Simulation summary

r²SCAN run on S5SnTb2 (space group Pbam) finished: specific heat at constant volume at 298 K = 0.307 J/g·K
r²SCAN run on N2SrZn2 (space group P-3m1) finished: specific heat at constant volume at 298 K = 0.433 J/g·K
r²SCAN+U run on Cr2O5Ti (space group Cmcm) finished: specific heat at constant volume at 298 K = 0.614 J/g·K
r²SCAN+U run on GaMgMoO4 (space group Imma) finished: specific heat at constant volume at 298 K = 0.509 J/g·K
r²SCAN+rVV10 run on AgAlTeSe (space group I212121) finished: specific heat at constant volume at 298 K = 0.273 J/g·K
r²SCAN run on CuP3Si2 (space group Cc) finished: specific heat at constant volume at 298 K = 0.576 J/g·K
r²SCAN+rVV10 run on Ba4SeTe3 (space group Pmmm) finished: specific heat at constant volume at 298 K = 0.194 J/g·K
r²SCAN run on CuMg2GaS4 (space group I-42m) finished: specific heat at constant volume at 298 K = 0.569 J/g·K
r²SCAN run on potassium metaarsenate (space group P2_12_12_1) finished: specific heat at constant volume at 298 K = 0.591 J/g·K
r²SCAN+rVV10 run on AuGeLa3Se7 (space group P6_3) finished: specific heat at constant volume at 298 K = 0.232 J/g·K
r²SCAN run on KC3O5N4H (space group P-1) finished: specific heat at constant volume at 298 K = 0.861 J/g·K
r²SCAN run on MoO6PTl (space group Fddd) finished: specific heat at constant volume at 298 K = 0.368 J/g·K
r²SCAN run on Mg3CdO4 (space group Cmmm) finished: specific heat at constant volume at 298 K = 0.635 J/g·K
r²SCAN run on rock salt scandium nitride finished: specific heat at constant volume at 298 K = 0.635 J/g·K
r²SCAN run on Ba2SnOF6 (space group Cc) finished: specific heat at constant volume at 298 K = 0.415 J/g·K
r²SCAN run on MgSeO4 (space group Cmce) finished: specific heat at constant volume at 298 K = 0.646 J/g·K
r²SCAN run on CaIn2O6Ti (space group R3) finished: specific heat at constant volume at 298 K = 0.474 J/g·K
r²SCAN run on Gd2O9W2 (space group P-1) finished: specific heat at constant volume at 298 K = 0.296 J/g·K
r²SCAN run on marcasite-type osmium diantimonide finished: specific heat at constant volume at 298 K = 0.164 J/g·K
r²SCAN+U+rVV10 run on FeSb2F8 (space group P-1) finished: specific heat at constant volume at 298 K = 0.529 J/g·K
r²SCAN+U run on F6SiV (space group R-3) finished: specific heat at constant volume at 298 K = 0.767 J/g·K
r²SCAN run on orthorhombic dicalcium silicide (space group Pnma) finished: specific heat at constant volume at 298 K = 0.649 J/g·K
r²SCAN run on GeNaNd3S7 (space group P6_3) finished: specific heat at constant volume at 298 K = 0.363 J/g·K
r²SCAN+U run on FeO6V2 (space group C2/m) finished: specific heat at constant volume at 298 K = 0.645 J/g·K
r²SCAN run on CrS3Th (space group Pnma) finished: specific heat at constant volume at 298 K = 0.300 J/g·K
r²SCAN run on rutile-type palladium(II) fluoride finished: specific heat at constant volume at 298 K = 0.456 J/g·K
r²SCAN run on B3FMg5O9 (space group Pnma) finished: specific heat at constant volume at 298 K = 0.901 J/g·K
r²SCAN run on InGa2F9 (space group P321) finished: specific heat at constant volume at 298 K = 0.579 J/g·K
r²SCAN+rVV10 run on Cl4Cs2Mg (space group Pnma) finished: specific heat at constant volume at 298 K = 0.383 J/g·K
r²SCAN run on CuO10U3 (space group P-1) finished: specific heat at constant volume at 298 K = 0.298 J/g·K
r²SCAN+rVV10 run on HgK2Se4Sn (space group I-42m) finished: specific heat at constant volume at 298 K = 0.271 J/g·K
r²SCAN run on zinc blende beryllium oxide finished: specific heat at constant volume at 298 K = 0.993 J/g·K